Simulation summary

## non-crystalline In–Ga–Zn oxide with [In]:[Ga]:[Zn] = 1:4:1, O atom (bonded to 1 In, 1 Ga and 2 Zn; 3.13 Å from the defect) at interstitial H (charge -1; as a hydroxyl; nearest metals Ga at 2.4 Å, Ga at 2.6 Å, Zn at 2.7 Å, Ga at 2.8 Å and In at 3.0 Å)
HSE06 on r2SCAN geometries results
remark: such values missed their lab check; a learned potential made the glass; it may ionize in a larger cell; metals trap two of the electrons, and in HSE06 such forms are almost never as stable as charge +1
C_Q (e²qQ/h) of ¹⁷O: 2.39 MHz

## amorphous In-Ga-Zn oxide (In:Ga:Zn = 10:1:1), O atom (bonded to 3 In and 1 Zn at 2.12 to 2.18 Å), defect-free, quenched sample 7
r2SCAN with semicore states results
remark: such values missed their lab check; a learned potential made the glass
C_Q (e²qQ/h) of ¹⁷O: 2.51 MHz

## amorphous In-Zn oxide (In:Zn = 5:1), O atom (bonded to 4 In; 2.96 Å from the defect) at interstitial H (charge -1; as H on metal; nearest metals In at 1.9 Å, In at 2.0 Å, In at 2.9 Å, In at 3.1 Å and In at 3.3 Å)
LAK on r2SCAN geometries results
remark: such values missed their lab check; a learned potential made the glass; usually not the lowest form at this charge; includes a lasting rearrangement of the glass; the sign means little, as η is near 1
C_Q (e²qQ/h) of ¹⁷O: -1.33 MHz

## amorphous ternary oxide containing gallium and zinc in a mole ratio of 1 to 5, O atom (neighbours Ga at 1.86 Å (which has 4 O), Zn at 2.00 Å (4 O), Zn at 2.01 Å (2 O), Zn at 2.31 Å (4 O); 2.87 Å from the defect) at an O vacancy with one H 2.3 Å away (charge -1; as H on metal; the missing O was bonded to 1 Ga and 3 Zn; the metals nearest to the vacant site are Zn at 1.3 Å, Ga at 1.5 Å, Zn at 2.0 Å, Zn at 2.4 Å and Zn at 3.5 Å)
HSE06 on r2SCAN geometries results
remark: such values missed their lab check; a learned potential made the glass; metals trap two of the electrons, and in HSE06 such forms are almost never as stable as charge +1
C_Q (e²qQ/h) of ¹⁷O: -3.52 MHz
η (EFG): 0.80

## amorphous ternary oxide containing indium and zinc in a mole ratio of 1 to 3, O atom (bonded to 1 In and 3 Zn at 1.94 to 2.11 Å), quenched structure 5, no defects
LAK on r2SCAN geometries results
remark: such values missed their lab check; a learned potential made the glass
C_Q (e²qQ/h) of ¹⁷O: -0.56 MHz

## amorphous ternary oxide containing indium and gallium in a mole ratio of 1 to 5, O atom (bonded to 4 Ga; 3.93 Å from the defect) at interstitial H (charge -1; as a hydroxyl; nearest metals Ga at 2.2 Å, Ga at 2.4 Å, In at 2.7 Å, In at 3.0 Å and Ga at 3.2 Å)
HSE06 on r2SCAN geometries results
remark: such values missed their lab check; a learned potential made the glass; metals trap two of the electrons, and in HSE06 such forms are almost never as stable as charge +1; includes a lasting rearrangement of the glass
C_Q (e²qQ/h) of ¹⁷O: 2.77 MHz

## amorphous ternary oxide containing indium and gallium in a mole ratio of 1 to 2, O atom (bonded to 1 In and 2 Ga; 2.91 Å from the defect) at an O vacancy (charge 0; the missing O was bonded to 2 In and 1 Ga; nearest metals Ga at 1.4 Å, In at 2.1 Å, In at 2.5 Å, Ga at 2.9 Å and Ga at 3.3 Å)
r²SCAN results
remark: such values missed their lab check; a learned potential made the glass
C_Q (e²qQ/h) of ¹⁷O: 4.50 MHz
η (EFG): 0.73

## amorphous ternary oxide containing gallium and zinc in a mole ratio of 2 to 1, O atom (bonded to 3 Ga; 3.10 Å from the defect) at an O vacancy (charge +2; the missing O was bonded to 2 Ga and 2 Zn; nearest metals Ga at 2.1 Å, Ga at 2.3 Å, Zn at 2.4 Å, Zn at 2.7 Å and Ga at 3.6 Å)
LAK on r2SCAN geometries results
remark: such values missed their lab check; a learned potential made the glass; the sign means little, as η is near 1
C_Q (e²qQ/h) of ¹⁷O: 3.73 MHz

## amorphous In-Zn oxide (In:Zn = 1:2), O atom (bonded to 1 In and 3 Zn; to 1 In and 2 Zn without the defect; 2.28 Å from the defect) at interstitial H (charge -1; as H on metal; nearest metals Zn at 1.6 Å, In at 1.9 Å, Zn at 2.1 Å, Zn at 2.6 Å and Zn at 3.2 Å)
r²SCAN results
remark: such values missed their lab check; a learned potential made the glass; usually not the lowest form at this charge
C_Q (e²qQ/h) of ¹⁷O: 3.75 MHz
η (EFG): 0.20

## amorphous ternary oxide containing indium and gallium in a mole ratio of 3 to 1, O atom (bonded to 4 In; 3.86 Å from the defect) at an O vacancy (charge 0; the missing O was bonded to 4 In; nearest metals In at 1.7 Å, In at 2.3 Å, In at 2.6 Å, In at 2.7 Å and Ga at 2.9 Å)
HSE06 on r2SCAN geometries results
remark: such values missed their lab check; a learned potential made the glass; it may ionize in a larger cell
C_Q (e²qQ/h) of ¹⁷O: 3.23 MHz

## amorphous In-Ga-Zn oxide (In:Ga:Zn = 3:1:1), O atom (bonded to 4 In; to 3 In without the defect; 3.74 Å from the defect) at an O vacancy with one H 3.4 Å away (charge -1; as H on metal; the missing O was bonded to 2 In, 1 Ga and 1 Zn; the metals nearest to the vacant site are In at 1.9 Å, In at 1.9 Å, In at 2.5 Å, Zn at 2.5 Å and Ga at 3.3 Å)
LAK on r2SCAN geometries results
remark: such values missed their lab check; a learned potential made the glass; metals trap two of the electrons, and in HSE06 such forms are almost never as stable as charge +1
C_Q (e²qQ/h) of ¹⁷O: -2.88 MHz

## amorphous ternary oxide containing indium and gallium in a mole ratio of 1 to 1, O atom (bonded to 3 Ga; 2.44 Å from the defect) at an O vacancy (charge +2; the missing O was bonded to 1 In and 3 Ga; nearest metals Ga at 2.2 Å, Ga at 2.3 Å, Ga at 2.3 Å, In at 2.7 Å and Ga at 3.0 Å)
r²SCAN results
remark: such values missed their lab check; a learned potential made the glass
C_Q (e²qQ/h) of ¹⁷O: 6.54 MHz
η (EFG): 0.07